Simulation summary

Within rev-vdW-DF2, a 2D form of Hf₃ZrS₈ [P2/m] (number of layers: 1) is found to have a formation enthalpy of -1.71 eV/atom.